Calculated properties

We ran r2SCAN+rVV10 with HSE06 band edges on the zircon-type CaCrO4 (100)/zircon-type YVO4 (100) interface and found that its VBO (film − the substrate) is -0.401 eV and its CBO (film − the substrate) is -1.30 eV.
When C2/m Y2Si2O7(110) on Fm-3m CaF2(111) is calculated with r2SCAN+rVV10 with HSE06 band edges, the VBO (film − the substrate) is 2.09 eV and the CBO (film − the substrate) is -0.786 eV.